DFT results

* 4H-SiC (space group P63mc, no. 186), gallium substituting for silicon adjacent to vanadium substituting for silicon, 4H host, one h and one k site of the Si sublattice, -1 charge state, spin-1/2, near-Cs symmetry: DD-PBE0 on HSE06 geometries total spin-up minus spin-down population of the C atoms -0.05 electrons, total spin-up minus spin-down population of the Ga atoms 0.00 electrons, total spin-up minus spin-down population of the Si atoms 0.07 electrons, total spin-up minus spin-down population of the V atoms 0.98 electrons